We ran PBEsol on a hafnium-for-niobium substitution in B<sub>4</sub>MoNb [P6/mmm, no. 191] (1 in 4) and found that its substitution energy is -0.8 eV.

We ran r2SCAN on an iron-for-vanadium substitution in MoTaV<sub>4</sub> [F-43m, no. 216] (1 in 16) and found that its substitution energy is 0.1 eV.

When Ge substituting for Si in SrSi2 [P4132] (1 in 16) is calculated with r2SCAN, the substitution energy is -0.1 eV.

We ran PET-MAD-S 1.6+D3(BJ) (machine-learned potential) on a nitrogen-for-phosphorus substitution (site 2 of 2) in ordered GaP<sub>0.4</sub>As<sub>0.6</sub> [R3m, no. 160] (1 in 8) and found that its substitution energy is 1.4 eV.